compound  system  functional  remark  E_B(Ru 3d5/2) − E_B(substrate Ru 3d5/2) [eV]
pristine RuAl(110)  surface Ru atom (bonded to 6 Al and 4 Ru, and to F of the adsorbate; level with the adsorbate-free surface's top heavy atom; one of 3 alike) beside reacted SF4 (split into FS (on Ru), F (on Al) and 2 × F (on Al and Ru)), θ = 1.00 nm⁻²  PBEsol ΔSCF on r2SCAN+rVV10 geometries  its lab check passed, but had no case like this; other products may be lower  -0.17